DFT results

Si36O75H6 model of amorphous SiO2 with a 1:6 OH-to-Si ratio, reaction Si-OH + HBr → Si-Br + H2O of one molecule with one Si-OH bond, attack at Si 4-fold coordinated by O, leaving O linked to 1 H and 1 Si with a 118° bond angle, one 1.62 Å bond chosen for low product energy by r2SCAN on r2SCAN+rVV10 geometries (remark: barely checked against measurements; the glass is a bond-switching model; probably about 0.2 eV too low, to judge by coupled cluster on molecules) -> transition state energy E_TS (referenced to the free gas and pristine glass) 1.06 eV, E_a (from the molecule's lowest state next to the bond) 1.33 eV
cubic yttria (Ia-3), interstitial H atom adjacent to interstitial O (H_i–O_i), charge state +1, C1 symmetry by HSE06 at r2SCAN's lattice (remark: the structure may be metastable in r2SCAN) -> length of the defect's H-O bond 0.982 Å, H···A distance (A = nearest acceptor faced by the defect H, here O) 1.893 Å, length of the defect's O-O bond 1.448 Å
Si(100)-(2×1), with one F on each dimer atom, etch step (*Si)2(*SiF)CF + F(g) → (*Si)(*SiF)CF2 + *Si• (F• breaking the C-Si back bond, from the C side; C in place of the reacting Si atom), 1.18 nm² cell by r2SCAN+rVV10 -> zero-point vibrational energy correction to the reaction energy, separated reactants to product 0.08 eV
tungstenite (tungsten disulphide) (P63/mmc), vacancy on the S sublattice adjacent to an interstitial H atom (V_S–H_i), 2H phase, experimental lattice constants, charge state -1, C_3v symmetry by HSE06 (remark: the ground state's spin is unsure) -> mean H–W distance (defect H to 3 W neighbours) 2.034 Å